Calculated properties

r²SCAN+rVV10 predicts that Sc-substituted GaN in the layered hexagonal phase, kept flat, with Sc at 41.7% cation-site occupancy (epitaxially strained to the (0001) plane of the wurtzite phase at -3% biaxial strain, single Ga28Sc20N48 SQS) has an effective coordination number of Ga of 3.1, a mean bond length of Ga of 1.826 Å, an effective coordination number of Sc of 3.8, a mean bond length of Sc of 2.005 Å, an effective coordination number of N of 3.1 and a mean bond length of N of 1.881 Å. r²SCAN+rVV10 predicts that layered hexagonal (held flat) Ga0.75Sc0.25N with Al on 16.7% of the cation sites (stress-free, one quasi-random Ga28Sc12Al8N48 cell) has an effective coordination number of Ga of 4.1, a mean bond length of Ga of 1.992 Å, an effective coordination number of Al of 4.3, a mean bond length of Al of 1.959 Å, an effective coordination number of Sc of 4.7 and a mean bond length of Sc of 2.119 Å.